compound, theory, "signed spin polarisation of the current (majority +, minority −) [%]", lowest Drude plasma frequency in any crystal direction [eV], largest plasma energy ħω_p along any direction [eV], ρλ product [10⁻¹⁶ Ω m²], resistivity–mean free path product along the most favorable axis [10⁻¹⁶ Ω m²], highest ρλ among the transport axes [10⁻¹⁶ Ω m²]
C14 Ti2Ni3Si, DFT (r2SCAN), -15, 2.73, 4.11, 12.5, 8.9, 15.7